Within MACE-MPA-0 (machine-learned potential), CsLi2S4Sn2Tl in Cm is found to have a ΔHf of -0.8 eV per atom.